DFT results

Within transition-state theory on r²SCAN+rVV10 (no better than guessing on published processes), the initial uptake of bis(ethylcyclopentadienyl)ruthenium after the inhibitor acetic acid (100 Pa; a layer with a one-molecule gap in each cell wherever it stays, which leaves SiOCH with none) on bare Co(0001) versus methylated amorphous SiO2 (a model of SiOCH), with 2.8 Si-CH3 and 1.4 OH per nm² (precursor at 10 Pa) (remark: this method missed its lab check on sticking probabilities; first steps on ideal surfaces, not a film's selectivity; one patch of a glass that a learned potential made; the limits are for a further step that takes 1 s or no time; the slab may have a lower form; this approach missed its lab check on selectivity; uptake on SiOCH may be too high) is found to have a lower bound on the base-10 logarithm of the uptake rate on Co(0001) relative to SiOCH at 150 °C of 3.4 and a log10(uptake rate on Co(0001) / uptake rate on SiOCH) at 150 °C, upper limit of 7.4.